Relaxed structures from a DFT study of interstitial H near the interface of GeO2 on Ge(110)

They can include metastable forms and reference structures, such as a clean host or a free molecule. Learned potentials proposed many of the starting structures, and made any amorphous part.

A periodic cell (Ge127H5O71, net moment 1 μB), relaxed in r2SCAN:
203
Lattice="11.3532 0 0 0 12.0419 0 -0.2367 0.3268 27.2834" pbc="T T T"
Ge 2.774 2.088 0.672
Ge 8.516 6.113 0.691
Ge 1.344 0.105 0.834
Ge 2.684 10.068 0.811
Ge 8.396 10.083 0.778
Ge 7.093 0.102 0.9
Ge 1.297 4.032 0.894
Ge 7.286 3.968 0.853
Ge 2.686 6.037 0.901
Ge 8.667 1.927 0.951
Ge 1.278 8.082 0.95
Ge 7.056 8.065 1.024
Ge 4.258 2.103 2.691
Ge 5.598 0.053 2.82
Ge 5.747 4.069 2.813
Ge 4.252 6.058 2.834
Ge 9.893 6.087 2.798
Ge 4.183 10.081 2.817
Ge 9.851 10.085 2.801
Ge 11.324 4.083 2.936
Ge 0.003 12.053 2.897
Ge 9.996 2.042 2.963
Ge 5.635 8.085 2.99
Ge 11.298 8.092 2.975
Ge 2.831 2.075 4.749
Ge 8.481 6.08 4.84
Ge 8.476 10.104 4.84
Ge 7.034 12.095 4.828
Ge 8.473 2.053 4.876
Ge 1.417 4.08 4.896
Ge 7.07 4.071 4.873
Ge 2.843 6.071 4.864
Ge 1.404 8.073 4.925
Ge 2.826 10.074 4.865
Ge 1.431 12.08 4.875
Ge 7.068 8.088 4.964
Ge 4.219 2.07 6.801
Ge 9.905 10.096 6.844
Ge 5.641 12.106 6.842
Ge 9.91 2.064 6.867
Ge -0.026 4.078 6.885
Ge 5.653 4.072 6.872
Ge 4.245 6.083 6.884
Ge 9.903 6.079 6.865
Ge -0.033 8.084 6.902
Ge 4.24 10.085 6.87
Ge -0.021 12.103 6.865
Ge 5.661 8.086 6.969
Ge 2.789 2.075 8.816
Ge 7.082 12.109 8.827
Ge 8.503 2.073 8.869
Ge 1.382 4.094 8.896
Ge 7.081 4.075 8.872
Ge 2.811 6.091 8.879
Ge 8.504 6.083 8.906
Ge 1.378 8.08 8.902
Ge 2.796 10.091 8.857
Ge 8.493 10.093 8.863
Ge 1.378 12.102 8.878
Ge 7.08 8.079 8.974
Ge 4.222 2.072 10.806
Ge 5.634 4.079 10.848
Ge 4.25 10.084 10.826
Ge 5.64 12.105 10.797
Ge 9.925 2.106 10.869
Ge -0.026 4.113 10.917
Ge 4.222 6.079 10.893
Ge -0.014 8.094 10.924
Ge 9.908 10.081 10.865
Ge -0.043 12.104 10.891
Ge 9.871 6.101 10.969
Ge 5.652 8.083 10.997
Ge 7.163 12.116 12.702
Ge 2.792 2.054 12.8
Ge 8.468 2.118 12.827
Ge 1.373 4.063 12.937
Ge 6.95 4.084 12.904
Ge 2.813 6.081 12.91
Ge 1.469 8.125 12.897
Ge 2.927 10.126 12.859
Ge 8.497 10.063 12.864
Ge 1.427 12.063 12.854
Ge 8.38 6.096 12.987
Ge 6.988 8.132 13.105
Ge 5.872 0.249 14.711
Ge 9.863 1.938 14.823
Ge 4.199 2.019 14.794
Ge -0.029 8.057 14.831
Ge -0.053 12.003 14.804
Ge 11.198 3.998 14.897
Ge 5.455 4.124 14.903
Ge 9.904 6.072 14.926
Ge 9.9 10.027 14.852
Ge 4.374 10.359 14.87
Ge 4.148 6.221 14.986
Ge 5.52 8.237 15.226
O 7.023 0.364 16.109
O 3.084 1.626 16.134
O 6.767 3.941 16.102
H 9.004 10.016 16.091
O 3.099 10.687 16.053
O 2.994 6.191 16.345
O 0.838 4.072 16.378
O 0.798 8.116 16.409
O 0.762 11.964 16.387
O 9.082 6.367 16.494
Ge 8.465 1.235 16.693
Ge 2.46 12.151 16.752
O 6.132 8.131 16.91
H 6.32 11.422 17.227
Ge 2.029 7.285 17.302
O 5.593 10.868 17.586
O 11.118 1.937 17.784
Ge 6.916 3.702 17.826
O 9.213 12.064 17.767
O 8.022 2.375 17.961
Ge 0.241 3.592 17.95
O 2.946 8.556 18.06
Ge 9.137 5.837 18.158
Ge 6.083 9.33 18.22
O 10.249 4.55 18.485
O 7.554 5.161 18.532
O 2.745 12.253 18.46
O 5.426 3.197 18.586
O 1.295 6.331 18.567
Ge 10.414 0.719 18.836
O 7.705 9.321 18.887
O 1.538 3.611 19.1
O 9.469 7.148 19.276
O 0.142 11.507 19.377
O 3.828 5.292 19.458
Ge 2.086 5.178 19.634
O 5.068 9.082 19.62
Ge 3.351 8.878 19.733
Ge 1.818 11.708 19.835
Ge 4.786 3.947 20.028
Ge 8.246 8.138 20.047
O 9.915 1.632 20.227
O 6.899 7.099 20.43
O 2.437 10.193 20.416
O 3.077 7.592 20.859
O 3.659 3.069 21.007
O 6.162 4.352 21.018
O 1.917 0.837 21.12
O 7.486 0.756 21.3
O 1.504 5.401 21.256
O 8.736 8.948 21.527
O 4.651 0.48 21.608
Ge 6.664 5.892 21.639
Ge 8.958 1.626 21.658
Ge 3.319 1.58 21.838
O 8.675 3.286 22.046
Ge 1.907 6.939 21.979
O 0.435 7.887 22.055
O 6.249 10.396 22.195
Ge 6.206 12.15 22.294
O 5.3 6.495 22.574
O 8.052 5.772 22.711
Ge 7.664 9.543 22.797
O 11.116 10.56 22.785
O 9.871 1.061 23.031
Ge 0.112 8.966 23.386
O 2.877 1.853 23.503
Ge 8.644 4.293 23.456
O 2.635 6.626 23.523
O 8.439 10.779 23.73
Ge 10.007 11.526 23.726
O 6.359 0.803 23.9
O 7.147 8.283 23.873
Ge 5.688 7.347 24.027
O 10.222 4.551 24.164
O 4.599 3.83 24.316
O 10.094 8.412 24.374
O 1.507 9.033 24.439
O 4.402 8.418 24.615
Ge 3.062 3.085 24.735
O 7.479 3.783 24.666
O 1.762 4.255 24.726
Ge 2.129 7.435 25.015
H 3.986 12.277 24.996
O 0.219 2.142 25.174
Ge 0.106 3.9 25.219
Ge 5.949 4.428 25.234
O 5.997 6.182 25.289
Ge 5.461 12.226 25.285
O 0.565 6.549 25.44
O 10.516 11.618 25.385
O 6.024 10.555 25.561
Ge 10.494 7.509 25.831
Ge 4.796 9.418 26.021
Ge 10.877 1.016 26.334
O 3.241 2.311 26.306
O 9.118 6.588 26.388
O 3.412 6.147 26.638
O 3.428 10.331 26.588
O 5.955 1.002 26.741
H 4.283 6.583 26.692
O 9.365 1.822 26.772
H 9.02 10.36 26.805
O 5.769 4.03 26.915
O -0.211 4.322 26.904
O 10.976 8.582 27.138
O 5.388 8.269 27.187

A periodic cell (Ge127H5O71, net moment 1 μB), relaxed in r2SCAN:
203
Lattice="11.3532 0 0 0 12.0419 0 -0.2367 0.3268 27.2834" pbc="T T T"
Ge 2.799 2.102 0.669
Ge 1.343 0.145 0.848
Ge 8.542 6.069 0.76
Ge 2.599 6.152 0.759
Ge 2.631 10.063 0.835
Ge 8.396 10.109 0.778
Ge 7.071 0.112 0.908
Ge 8.655 1.932 0.931
Ge 7.247 3.968 0.899
Ge 1.317 4.052 0.866
Ge 1.167 8.12 1.04
Ge 7.151 8.062 1.105
Ge 4.237 2.125 2.705
Ge 4.212 6.08 2.714
Ge 5.576 0.075 2.826
Ge 5.715 4.089 2.836
Ge 9.903 6.095 2.842
Ge 4.144 10.116 2.821
Ge 9.808 10.143 2.828
Ge -0.001 0.041 2.906
Ge 9.993 2.08 2.94
Ge 0.003 4.107 2.93
Ge 5.581 8.107 2.944
Ge 11.222 8.145 3.048
Ge 7.006 0.091 4.838
Ge 2.825 2.089 4.771
Ge 2.829 6.096 4.801
Ge 8.453 6.1 4.849
Ge 1.409 0.071 4.892
Ge 8.462 2.083 4.861
Ge 1.418 4.098 4.903
Ge 7.044 4.097 4.888
Ge 1.391 8.099 4.943
Ge 7.033 8.115 4.928
Ge 2.805 10.103 4.883
Ge 8.433 10.138 4.853
Ge 4.199 2.101 6.83
Ge 9.882 10.118 6.849
Ge -0.043 0.083 6.877
Ge 5.622 0.097 6.857
Ge 9.894 2.094 6.861
Ge -0.041 4.107 6.883
Ge 5.633 4.097 6.886
Ge 4.223 6.111 6.85
Ge 9.881 6.109 6.875
Ge -0.048 8.106 6.919
Ge 4.229 10.112 6.88
Ge 5.645 8.104 6.953
Ge 2.769 2.095 8.84
Ge 7.072 12.134 8.832
Ge 8.489 2.1 8.866
Ge 1.361 4.117 8.9
Ge 7.067 4.104 8.879
Ge 2.794 6.108 8.861
Ge 8.493 6.106 8.917
Ge 1.366 8.103 8.913
Ge 2.784 10.113 8.867
Ge 8.477 10.112 8.871
Ge 1.361 12.123 8.889
Ge 7.064 8.102 8.963
Ge 4.207 2.095 10.828
Ge 4.245 10.104 10.832
Ge 5.629 12.128 10.803
Ge 9.912 2.129 10.868
Ge -0.044 4.138 10.921
Ge 5.62 4.1 10.853
Ge 4.208 6.102 10.884
Ge -0.022 8.113 10.937
Ge 9.896 10.1 10.873
Ge -0.057 12.124 10.902
Ge 9.855 6.13 10.984
Ge 5.644 8.098 10.995
Ge 7.152 12.132 12.707
Ge 2.785 2.073 12.828
Ge 8.456 2.134 12.828
Ge 1.365 4.084 12.935
Ge 6.94 4.103 12.906
Ge 2.807 6.102 12.911
Ge 1.464 8.147 12.905
Ge 2.919 10.148 12.862
Ge 8.485 10.077 12.871
Ge 1.418 12.084 12.863
Ge 8.369 6.115 13
Ge 6.975 8.151 13.111
Ge 5.859 0.264 14.713
Ge 9.865 1.946 14.815
Ge 4.189 2.039 14.823
Ge -0.028 8.074 14.842
Ge -0.055 12.004 14.815
Ge 11.19 4.013 14.885
Ge 5.451 4.147 14.903
Ge 9.902 6.09 14.926
Ge 9.888 10.036 14.86
Ge 4.363 10.374 14.864
Ge 4.147 6.247 14.987
Ge 5.522 8.26 15.232
O 7.022 0.369 16.108
O 6.788 4.005 16.087
H 8.996 10.018 16.103
O 3.127 10.68 16.1
O 3.087 1.625 16.172
O 0.835 4.086 16.369
O 3.004 6.203 16.363
O 0.806 8.142 16.423
O 0.764 11.947 16.399
O 9.098 6.369 16.51
Ge 8.467 1.238 16.681
Ge 2.46 12.144 16.767
O 6.111 8.182 16.931
H 6.323 11.471 17.237
Ge 2.037 7.305 17.305
O 5.615 10.947 17.673
O 11.138 1.93 17.788
Ge 6.931 3.723 17.799
O 9.207 12.078 17.78
O 8.029 2.393 17.94
Ge 0.251 3.588 17.935
O 2.96 8.55 18.098
Ge 9.162 5.828 18.162
Ge 6.088 9.381 18.235
O 5.42 3.213 18.525
O 10.28 4.551 18.515
O 2.72 12.243 18.483
O 7.577 5.16 18.551
O 1.307 6.354 18.58
Ge 10.399 0.743 18.847
O 7.719 9.331 18.884
O 1.565 3.604 19.072
O 9.493 7.138 19.284
O 0.104 11.534 19.448
O 3.846 5.305 19.463
Ge 2.103 5.17 19.598
O 5.083 9.13 19.647
Ge 3.373 8.893 19.76
Ge 1.797 11.7 19.855
Ge 4.801 3.937 19.983
Ge 8.273 8.144 20.024
O 9.869 1.704 20.203
O 2.404 10.177 20.434
O 6.918 7.131 20.466
O 3.178 7.631 20.945
O 3.692 3.051 20.976
O 6.2 4.321 20.953
O 1.935 0.825 21.145
O 1.539 5.396 21.231
O 7.547 0.615 21.311
O 8.802 8.968 21.485
O 4.677 0.462 21.614
Ge 6.714 5.844 21.592
Ge 8.981 1.544 21.67
Ge 3.348 1.573 21.822
Ge 1.99 6.9 21.976
O 8.524 3.124 22.191
O 0.546 7.862 22.175
O 6.263 10.349 22.241
Ge 6.223 12.103 22.301
O 5.336 6.38 22.561
O 8.1 5.706 22.66
Ge 7.728 9.526 22.759
O 10.024 0.95 22.933
O -0.007 10.508 22.98
O 2.92 1.882 23.488
Ge 8.61 4.248 23.497
O 2.693 6.477 23.524
Ge 0.229 8.89 23.541
O 8.534 10.728 23.706
Ge 10.104 11.474 23.75
O 7.204 8.226 23.793
O 6.376 0.755 23.908
Ge 5.696 7.375 23.915
O 10.206 4.481 24.154
O 4.564 3.931 24.347
O 10.127 8.362 24.399
O 4.418 8.464 24.458
Ge 3.068 3.088 24.742
O 1.556 8.743 24.706
O 7.444 3.885 24.762
O 1.751 4.252 24.801
Ge 2.02 7.054 25.017
H 3.987 12.23 24.994
O 0.21 2.111 25.153
Ge 0.073 3.864 25.247
Ge 5.9 4.513 25.287
O 5.944 6.292 25.295
Ge 5.463 12.202 25.294
O 10.508 11.607 25.431
O 0.434 6.373 25.473
O 6.001 10.523 25.604
Ge 10.428 7.449 25.869
Ge 4.742 9.373 25.918
O 3.266 2.294 26.291
Ge 10.866 1.023 26.356
O 9.036 6.553 26.389
O 3.087 6.796 26.377
H 5.655 7.269 26.475
O 3.42 10.2 26.633
O 5.959 1.012 26.724
O 9.328 1.816 26.735
H 9.006 10.365 26.799
O 11.098 4.219 26.941
O 5.682 4.173 26.969
O 5.549 8.142 26.991
O 10.915 8.531 27.151

A periodic cell (Ge127H5O71, net moment 1 μB), relaxed in r2SCAN:
203
Lattice="11.3532 0 0 0 12.0419 0 -0.2367 0.3268 27.2834" pbc="T T T"
Ge 2.796 2.099 0.676
Ge 2.613 6.149 0.759
Ge 8.546 6.099 0.782
Ge 2.65 10.052 0.834
Ge 8.391 10.102 0.771
Ge 1.352 0.132 0.85
Ge 7.072 0.112 0.892
Ge 8.654 1.932 0.928
Ge 7.273 3.989 0.923
Ge 1.322 4.055 0.867
Ge 1.176 8.115 1.037
Ge 7.097 8.063 1.026
Ge 4.241 2.124 2.706
Ge 4.22 6.088 2.715
Ge 5.58 0.074 2.816
Ge 5.715 4.092 2.84
Ge 9.915 6.093 2.85
Ge 4.15 10.111 2.826
Ge 9.805 10.14 2.818
Ge -0.003 0.035 2.904
Ge 9.994 2.079 2.937
Ge 0.008 4.103 2.93
Ge 5.597 8.11 2.929
Ge 11.229 8.147 3.046
Ge 7.008 0.09 4.831
Ge 2.826 2.088 4.77
Ge 2.833 6.096 4.799
Ge 8.437 10.137 4.849
Ge 1.41 0.069 4.89
Ge 8.464 2.082 4.86
Ge 1.422 4.099 4.903
Ge 7.048 4.097 4.89
Ge 8.457 6.1 4.851
Ge 1.395 8.1 4.942
Ge 7.036 8.115 4.919
Ge 2.808 10.104 4.883
Ge 4.202 2.1 6.827
Ge 4.226 6.112 6.848
Ge 9.884 10.119 6.846
Ge -0.041 0.083 6.875
Ge 5.626 0.096 6.853
Ge 9.896 2.094 6.86
Ge -0.039 4.107 6.882
Ge 5.634 4.097 6.885
Ge 9.884 6.109 6.875
Ge -0.046 8.107 6.917
Ge 5.65 8.104 6.944
Ge 4.231 10.112 6.879
Ge 2.771 2.096 8.838
Ge 7.073 12.134 8.829
Ge 8.489 2.1 8.864
Ge 1.363 4.119 8.898
Ge 7.066 4.104 8.878
Ge 2.796 6.11 8.859
Ge 8.493 6.105 8.915
Ge 1.367 8.104 8.911
Ge 2.786 10.113 8.865
Ge 8.479 10.112 8.867
Ge 1.363 12.124 8.887
Ge 7.066 8.103 8.957
Ge 4.208 2.096 10.827
Ge 4.246 10.105 10.831
Ge 5.629 12.129 10.8
Ge 9.913 2.131 10.866
Ge -0.043 4.14 10.92
Ge 5.62 4.102 10.853
Ge 4.208 6.104 10.884
Ge -0.022 8.113 10.935
Ge 9.897 10.101 10.87
Ge -0.057 12.125 10.899
Ge 9.854 6.131 10.983
Ge 5.645 8.099 10.991
Ge 7.153 12.133 12.705
Ge 2.785 2.075 12.826
Ge 8.456 2.135 12.825
Ge 1.365 4.086 12.936
Ge 6.94 4.105 12.906
Ge 2.807 6.104 12.912
Ge 1.461 8.147 12.905
Ge 2.917 10.148 12.86
Ge 8.486 10.078 12.868
Ge 1.417 12.086 12.861
Ge 8.369 6.117 13
Ge 6.974 8.153 13.108
Ge 5.856 0.265 14.708
Ge 9.864 1.947 14.813
Ge 4.189 2.041 14.82
Ge -0.03 8.074 14.842
Ge -0.055 12.005 14.813
Ge 11.189 4.014 14.886
Ge 5.448 4.15 14.902
Ge 9.899 6.091 14.928
Ge 9.887 10.038 14.858
Ge 4.36 10.375 14.86
Ge 4.146 6.251 14.988
Ge 5.523 8.263 15.232
O 7.016 0.371 16.107
O 6.781 4.016 16.093
H 8.994 10.02 16.101
O 3.132 10.68 16.104
O 3.089 1.627 16.173
O 0.829 4.091 16.375
O 3.007 6.201 16.37
O 0.807 8.143 16.424
O 0.764 11.949 16.398
O 9.097 6.365 16.517
Ge 8.462 1.24 16.677
Ge 2.46 12.145 16.764
O 6.109 8.194 16.935
H 6.319 11.482 17.239
Ge 2.037 7.305 17.305
O 5.617 10.964 17.692
O 11.139 1.93 17.794
Ge 6.926 3.724 17.802
O 9.201 12.079 17.777
O 8.026 2.396 17.938
Ge 0.249 3.589 17.939
O 2.961 8.549 18.101
Ge 9.16 5.823 18.168
Ge 6.085 9.392 18.237
O 5.418 3.211 18.534
O 10.28 4.551 18.529
O 2.714 12.244 18.482
O 7.574 5.158 18.563
O 1.306 6.36 18.586
Ge 10.393 0.742 18.845
O 7.717 9.334 18.889
O 1.563 3.607 19.077
O 9.486 7.131 19.295
O 0.095 11.531 19.447
O 3.843 5.307 19.473
Ge 2.099 5.174 19.602
O 5.082 9.137 19.651
Ge 3.372 8.896 19.761
Ge 1.789 11.698 19.849
Ge 4.795 3.936 19.988
Ge 8.272 8.148 20.026
O 9.861 1.7 20.204
O 2.396 10.176 20.432
O 6.911 7.149 20.495
O 3.693 3.05 20.989
O 6.193 4.323 20.962
O 3.187 7.643 20.959
O 1.926 0.825 21.139
O 1.54 5.403 21.236
O 7.545 0.591 21.313
O 8.813 8.977 21.482
O 4.671 0.45 21.591
Ge 6.719 5.841 21.596
Ge 8.973 1.529 21.668
Ge 3.344 1.562 21.814
Ge 1.989 6.908 21.979
O 8.492 3.102 22.194
O 0.543 7.864 22.18
O 6.26 10.338 22.246
Ge 6.209 12.095 22.296
O 5.337 6.354 22.585
O 8.107 5.697 22.659
Ge 7.74 9.537 22.753
O 10.022 0.953 22.934
O -0.014 10.506 22.981
O 2.926 1.859 23.486
Ge 8.619 4.236 23.485
O 2.704 6.497 23.526
Ge 0.221 8.889 23.548
O 8.534 10.734 23.712
O 7.204 8.214 23.764
Ge 10.107 11.479 23.756
O 6.345 0.756 23.899
Ge 5.653 7.455 23.857
O 10.209 4.464 24.145
O 4.558 3.912 24.338
O 10.117 8.358 24.402
O 4.41 8.497 24.485
Ge 3.05 3.066 24.737
O 1.546 8.749 24.714
O 7.455 3.893 24.767
O 1.75 4.246 24.772
Ge 2.018 7.062 25.02
H 3.974 12.202 25.007
O 0.228 2.109 25.161
Ge 0.079 3.861 25.246
O 5.92 6.274 25.241
Ge 5.895 4.422 25.294
Ge 5.452 12.179 25.295
O 10.512 11.612 25.434
O 0.43 6.369 25.454
O 6.024 10.521 25.6
Ge 10.425 7.441 25.87
Ge 4.808 9.336 25.998
H 5.766 6.798 26.104
O 3.277 2.308 26.295
Ge 10.872 1.024 26.365
O 9.033 6.546 26.396
O 3.091 6.778 26.367
O 5.963 1.021 26.704
O 9.339 1.833 26.731
O 3.46 10.191 26.653
H 9.013 10.385 26.799
O 11.105 4.227 26.936
O 5.684 4.227 26.987
O 5.617 8.097 26.956
O 10.921 8.52 27.149

A periodic cell (Ge127H5O71, charge -1), relaxed in r2SCAN:
203
Lattice="11.3532 0 0 0 12.0419 0 -0.2367 0.3268 27.2834" pbc="T T T"
Ge 2.758 2.12 0.7
Ge 8.494 6.125 0.725
Ge 1.29 4.064 0.848
Ge 2.665 10.083 0.783
Ge 8.384 10.141 0.804
Ge 1.346 0.139 0.88
Ge 7.071 0.138 0.914
Ge 7.277 3.978 0.873
Ge 1.168 8.166 0.926
Ge 8.66 1.941 0.965
Ge 7.064 8.11 1.01
Ge 2.088 6.12 1.789
Ge 4.254 2.135 2.71
Ge 5.566 0.071 2.828
Ge 5.772 4.082 2.837
Ge 4.318 6.079 2.774
Ge 9.93 6.118 2.798
Ge 4.169 10.086 2.801
Ge 11.32 0.05 2.92
Ge -0.024 4.082 2.916
Ge 9.773 10.169 2.86
Ge 9.962 2.072 2.994
Ge 5.657 8.113 2.987
Ge 11.229 8.207 2.967
Ge 2.816 2.107 4.759
Ge 2.884 6.09 4.812
Ge 8.487 6.101 4.825
Ge 1.428 0.061 4.874
Ge 6.984 0.083 4.857
Ge 8.456 2.052 4.899
Ge 1.417 4.123 4.877
Ge 7.082 4.082 4.895
Ge 1.4 8.071 4.876
Ge 2.808 10.083 4.852
Ge 8.429 10.159 4.896
Ge 7.076 8.116 4.968
Ge 4.211 2.104 6.81
Ge -0.011 0.084 6.871
Ge 5.606 0.089 6.864
Ge 9.92 2.084 6.87
Ge -0.018 4.102 6.873
Ge 5.647 4.106 6.882
Ge 4.224 6.108 6.89
Ge 9.91 6.104 6.853
Ge -0.018 8.105 6.874
Ge 4.23 10.095 6.86
Ge 9.916 10.121 6.85
Ge 5.658 8.097 6.967
Ge 2.784 2.101 8.82
Ge 2.793 10.099 8.85
Ge 7.084 12.127 8.821
Ge 8.508 2.09 8.865
Ge 1.381 4.119 8.892
Ge 7.087 4.093 8.867
Ge 2.819 6.108 8.89
Ge 8.507 6.103 8.892
Ge 1.375 8.09 8.89
Ge 8.501 10.113 8.864
Ge 1.389 12.118 8.877
Ge 7.086 8.101 8.963
Ge 4.228 2.091 10.8
Ge 5.642 4.097 10.843
Ge 4.255 10.095 10.814
Ge 5.642 12.12 10.789
Ge 9.932 2.121 10.861
Ge -0.025 4.132 10.907
Ge 4.226 6.095 10.897
Ge -0.012 8.107 10.912
Ge 9.915 10.098 10.863
Ge -0.036 12.12 10.884
Ge 9.871 6.118 10.958
Ge 5.659 8.097 10.986
Ge 7.166 12.127 12.691
Ge 2.802 2.069 12.795
Ge 8.475 2.126 12.814
Ge 2.928 10.138 12.845
Ge 1.436 12.079 12.843
Ge 1.381 4.078 12.921
Ge 6.961 4.093 12.896
Ge 2.824 6.096 12.911
Ge 1.473 8.134 12.883
Ge 8.503 10.076 12.858
Ge 8.385 6.109 12.976
Ge 6.995 8.146 13.092
Ge 5.876 0.257 14.697
Ge 9.874 1.938 14.804
Ge 4.207 2.032 14.789
Ge -0.02 8.065 14.814
Ge 9.908 10.034 14.843
Ge 4.376 10.368 14.848
Ge -0.038 12.004 14.792
Ge 11.202 4.004 14.869
Ge 5.471 4.133 14.891
Ge 9.912 6.079 14.911
Ge 4.171 6.232 14.973
Ge 5.539 8.256 15.209
O 7.034 0.364 16.095
O 3.097 1.635 16.136
O 6.779 3.957 16.099
H 9.025 10.023 16.092
O 3.14 10.691 16.077
O 3.025 6.179 16.342
O 0.843 4.068 16.353
O 0.827 8.131 16.386
O 0.78 11.952 16.376
O 9.096 6.357 16.489
Ge 8.482 1.228 16.673
Ge 2.475 12.156 16.743
O 6.172 8.18 16.892
H 6.339 11.459 17.218
Ge 2.053 7.288 17.27
O 5.634 10.923 17.646
O 11.126 1.92 17.765
Ge 6.936 3.696 17.816
O 9.221 12.057 17.759
O 8.043 2.371 17.941
Ge 0.247 3.575 17.917
O 2.985 8.543 18.036
Ge 9.16 5.826 18.149
Ge 6.126 9.364 18.213
O 2.741 0.222 18.456
O 10.278 4.545 18.485
O 7.581 5.146 18.536
O 1.311 6.333 18.53
O 5.451 3.179 18.583
Ge 10.414 0.718 18.831
O 7.747 9.328 18.883
O 1.56 3.586 19.051
O 9.501 7.14 19.261
O 3.839 5.266 19.438
O 0.141 11.513 19.398
Ge 2.096 5.157 19.57
O 5.104 9.095 19.607
Ge 3.39 8.877 19.703
Ge 1.828 11.698 19.827
Ge 4.799 3.926 20.019
Ge 8.281 8.134 20.033
O 9.9 1.659 20.199
O 6.932 7.094 20.402
O 2.444 10.17 20.382
O 3.141 7.584 20.832
O 3.683 3.028 20.992
O 6.157 4.361 21.015
O 1.953 0.802 21.13
O 1.486 5.404 21.179
O 7.548 0.632 21.295
O 8.789 8.93 21.512
O 4.691 0.447 21.638
Ge 6.681 5.899 21.619
Ge 8.987 1.551 21.66
Ge 3.354 1.548 21.847
Ge 1.953 6.914 21.908
O 8.572 3.167 22.104
O 0.54 7.918 22.091
O 6.295 10.343 22.245
Ge 6.251 12.099 22.315
O 5.339 6.541 22.547
O 8.083 5.728 22.661
Ge 7.74 9.508 22.81
O 10.008 0.979 22.949
O -0.016 10.529 22.963
O 2.673 6.489 23.436
O 2.87 1.841 23.496
Ge 8.615 4.251 23.454
Ge 0.215 8.898 23.497
O 8.55 10.746 23.704
Ge 10.115 11.499 23.762
O 6.426 0.79 23.898
O 7.234 8.231 23.877
Ge 5.707 7.397 24.008
O 10.215 4.475 24.103
O 4.575 3.813 24.339
O 10.113 8.333 24.326
O 4.441 8.493 24.538
O 1.551 8.742 24.644
O 7.453 3.836 24.698
O 1.753 4.235 24.745
Ge 3.046 3.046 24.757
Ge 2.015 7.051 24.947
H 4.025 12.312 24.945
O 0.206 2.12 25.16
Ge 0.075 3.878 25.22
Ge 5.911 4.447 25.259
O 5.84 6.203 25.279
Ge 5.489 12.243 25.283
O 0.434 6.376 25.404
O 10.534 11.624 25.436
O 6.031 10.576 25.552
Ge 10.419 7.438 25.816
Ge 4.788 9.433 25.999
H 4.004 6.639 26.062
O 3.219 2.277 26.32
O 3.061 6.704 26.29
Ge 10.885 1.036 26.381
O 9.045 6.531 26.369
O 3.422 10.355 26.56
O 5.95 1.04 26.733
O 9.347 1.809 26.78
O 5.73 4.078 26.941
O 11.082 4.252 26.901
H 9.058 10.446 26.868
O 10.89 8.57 27.054
O 5.43 8.313 27.152
